{"formula": "RhCl(CO)2* + O* → RhCl(CO)* + CO2* on Rh(100)", "xc": "RPBE//rev-vdW-DF2", "remark": "the saddle is only one stage's, and another may be higher; a lower path, on which other bonds change too, may exist; DFT didn't follow the whole path", "activation barrier from the separately adsorbed reactants [eV]": 1.30}
{"formula": "reaction Ir(EtCp)(chd)* + O* → Ir(cyclo[CH2CHCHCHCHCH])(EtCp)* + OH* on Ir(211) precovered with 7.7 O per nm²", "case": "1.82 nm² cell, chd: 1,3-cyclohexadiene", "xc": "optB88-vdW//rev-vdW-DF2", "remark": "the same calculation in rev-vdW-DF2 missed its lab check on clean surfaces' barriers; an adsorbate's ring lies on the surface, and has nearly left its metal", "activation barrier from the separately adsorbed reactants [eV]": 1.07}